{"formula": "WOF4* + Si* → WOF3* + SiF* on W(110)", "xc": "harmonic transition-state theory on optB88-vdW//rev-vdW-DF2", "remark": "the same calculation in rev-vdW-DF2 missed its lab check on barriers", "log10 of the forward rate constant in s⁻¹ (200 °C, per site at unit coverages)": 8.3, "log10 of the forward rate constant in s⁻¹ (300 °C, per site at unit coverages)": 9.1, "log10 of the forward rate constant in s⁻¹ (400 °C, per site at unit coverages)": 9.7, "log10 of the backward rate constant in s⁻¹ (300 °C, per site at unit coverages)": -0.4}
{"formula": "decomposition of CHNH2* into NH2* + CH* on the Si-terminated (021) facet of TiSi2 in the C49 structure (cell axes a < c < b)", "xc": "harmonic transition-state theory on optB88-vdW//rev-vdW-DF2", "remark": "the same calculation in rev-vdW-DF2 missed its lab check on barriers", "log10 of the forward rate constant in s⁻¹ (200 °C)": 2.4, "log10 of the forward rate constant in s⁻¹ (300 °C)": 4.3, "log10 of the forward rate constant in s⁻¹ (400 °C)": 5.7, "log10 of the backward rate constant in s⁻¹ (300 °C, per site at unit coverages)": -10.7}